Simulation summary

[rev-vdW-DF2] the sublimation 1/2 Al2(NHtBu)2(NMe2)4(s) → AlC8H22N3(g), molecular crystal, space group P21/c, 2 formula units per primitive cell (remark: this method missed its lab check on differences between like compounds; probably too high, as the crystal has no thermal expansion or disorder): ΔS_subl (T = 298 K, P = 1 bar) = 246 J/(mol K)
[rev-vdW-DF2] solid Fe(tmeda)(hfac)2, molecular crystal, space group C2/c, Z = 2 in the primitive cell (remark: this method missed its lab check on differences between like compounds; probably too high, as the crystal has no thermal expansion or disorder; a very soft mode may overstate the entropy and pressure): ΔS_subl (T = 298 K, P = 1 bar) = 268 J/(mol K)
[rev-vdW-DF2] solid Cr(C6H6FN)(CO)3 (C6H6FN has SMILES Nc1ccc(F)cc1), orthorhombic molecular crystal, Pnma (No. 62), Z = 4 (remark: this method missed its lab check on differences between like compounds; probably too high, as the crystal has no thermal expansion or disorder; a very soft mode may overstate the entropy and pressure): ΔS_subl (T = 298 K, P = 1 bar) = 226 J/(mol K)
[rev-vdW-DF2] solid Na(C10H20O5)(hfac) (C10H20O5 has SMILES C1COCCOCCOCCOCCO1), molecular crystal, SG P-1, 2 f.u./primitive cell, disordered structure treated as ordered (remark: this method missed its lab check on differences between like compounds; probably too high, as the crystal has no thermal expansion or disorder): ΔS_subl (T = 298 K, P = 1 bar) = 269 J/(mol K)
[rev-vdW-DF2] solid C9H27B3N6 (SMILES CN(C)B1N(C)B(N(C)C)N(C)B(N(C)C)N1C), molecular crystal, space group P-1, Z = 2 in the primitive cell (remark: this method missed its lab check on differences between like compounds; probably too high, as the crystal has no thermal expansion or disorder): ΔS_subl (T = 298 K, P = 1 bar) = 235 J/(mol K)